DFT results

Within HSE, rhenium incorporated on the silicon sublattice in 4H-carborundum (4H polytype, charge 0, spin 1/2, on the hexagonal site of Si, about Cs symmetry, nucleus: Si with 4 C at 1.88 to 1.90 Å, 3.12 Å from the atom with the most spin, mean of 2 alike) (remark: a mean over unlike nuclei or directions; the isotropic part lacks core polarization) is found to have an eigenvalue of A(²⁹Si) closest to zero of -8.65 MHz, an intermediate-magnitude principal value of the ²⁹Si hyperfine tensor of -9.40 MHz and a largest-magnitude principal component of A(²⁹Si) of -13.0 MHz. An In atom (bonded to 6 O; 3.26 Å from the defect) at interstitial H (charge -1; as H on metal; nearest metals Zn at 1.6 Å, In at 1.8 Å, Zn at 2.4 Å, Zn at 2.9 Å and Zn at 3.1 Å) in a-In-Zn-O (cation ratio In:Zn = 1:2) was studied in LAK on r²SCAN geometries (remark: such values missed their lab check, which had only other elements; a learned potential made the glass; usually not the lowest form at this charge; the sign means little, as η is near 1), where its QCC C_Q for In-115 equals 160 MHz. Within HISS, O interstitial in amorphous In-Ga-O (In:Ga = 2:1) (where it rests as peroxide at charge 0, bond lengths O–In 2.18, 2.23, 2.26 Å on one oxygen end and O–In 2.17, 2.43, 2.56 Å on the other) (remark: a learned potential made the glass; not checked against measurements, and a related check on crystals missed; one site in one model) is found to have a transition level ε(0/2-) measured down from the CBM of 1.49 eV. N diffusion along the coincidence interface of Mo(110) with N-terminated wurtzite AlN(000-1) (coincidence-site match of 6:5 surface cells, θ = 19.5°, AlN strain 1.4%, -0.6%) was studied in RPBE (remark: the same calculation in r2SCAN missed its lab check; an idealized interface), where its relative stability of substitutional N (energy above the lowest-energy N state there) equals 0.08 eV and its relative energy of interstitial N, referenced to the most stable N state there equals 0.00 eV. Within r²SCAN+rVV10 on rev-vdW-DF2 geometries, an ordered monolayer of the thiol C6HF5S (R-SH → RS* + ½ H2, R = pentafluorophenyl) on bare NiAl(110) (2.89 molecules per nm², 1 per cell) (remark: not checked against measurements) is found to have a monolayer formation energy per molecule from the uncoated substrate and the vapor (negative values favorable) of -1.56 eV and a substrate work function before coating of 4.87 eV. the reaction Ru(Me-amd)(CO)2* → Ru(CO)2* + Me-amd* on Al/Ru-terminated RuAl(110) (Me-amd: N,N'-dimethylacetamidinate) was studied in harmonic transition-state theory on RPBE//rev-vdW-DF2 (remark: only an estimate, as no saddle converged), where its log₁₀ of the forward rate constant k$_f$ (s⁻¹) at 200 °C equals 4.8, its log₁₀ of the forward rate constant k$_f$ (s⁻¹) at 300 °C equals 6.2, its log₁₀ of the forward rate constant k$_f$ (s⁻¹) at 400 °C equals 7.2 and its base-10 logarithm of the per-site reverse rate constant in s⁻¹ at 300 °C and unit coverages equals 5.9. the sublimation Ga2(C2H6NO)2(Et)4(s) → Ga2(C2H6NO)2(Et)4(g) (C2H6NO has SMILES NCC[O-]) (molecular crystal, space group P21/c, Z = 2 in the primitive cell, hypothetical structure based on the Al analogue) was studied in rev-vdW-DF2 (remark: this method missed its lab check on differences between like compounds; the molecule's bonding changes as it leaves the crystal; this functional's sublimation energies depend on the pseudopotentials), where its static sublimation energy without vibrational contributions equals 124.5 kJ/mol, its enthalpy change on sublimation at 298 K equals 120.3 kJ/mol, its cohesive energy of the crystal relative to unrelaxed molecules equals 145.9 kJ/mol and its molecular relaxation energy (gas-phase minimum minus isolated molecule at its crystal geometry) equals -21.4 kJ/mol. The etch step (*GeH)(*Si)2Si(OH) + H2O(g) → (*Si)2Si(OH)2 + *GeH2 (H2O breaking the Si-Ge dimer bond) on H/Si$_{0.5}$Ge$_{0.5}$(100)-(2×1) at a coverage of one H on each dimer atom (reactant geometry at Si: r(Si–O) = 1.66, r(Si–Si) = 2.35 and 2.36, r(Si–Ge) = 2.47 Å, scissile bond 2.47 Å, A$_{cell}$ = 1.22 nm²) was studied in HSE06-D3(BJ)//r²SCAN+rVV10 with a ωB97M-V cluster correction (remark: r2SCAN+rVV10 missed its lab check on barriers; one random arrangement of the alloy), where its E(TS) − E(adsorbed reactants) equals 1.21 eV.